[r2SCAN on HSE06 geometries] bixbyite In2O3 in Ia-3, Mg on In's site next to Zr on In's site, charge +1, spin 1/2, on the In site with 6 O at a mean 2.18 Å and the In site with 6 O at a mean 2.19 Å, about C1 symmetry, nucleus: In with 6 O at 2.12 to 2.29 Å, 2.29 Å from the atom with the most spin (remark: the isotropic part lacks core polarization): isotropic part of the ¹¹⁵In hyperfine interaction = -50.5 MHz, axial component of the ¹¹⁵In hyperfine tensor, (A∥ − a_iso)/2 = -2.23 MHz
[r2SCAN on HSE06 geometries] InP, Ga on the P site (GaP), charge 0, spin 1, about C3v symmetry, nucleus: In with 4 P at 2.56 Å, 6.46 Å from the atom with the most spin, mean of 6 alike (remark: the ground state is unsure; the isotropic part lacks core polarization; in a test radical the isotropic part was over 25% off the all-electron value): isotropic part of the ¹¹⁵In hyperfine interaction = 19.4 MHz, axial component of the ¹¹⁵In hyperfine tensor, (A∥ − a_iso)/2 = 3.86 MHz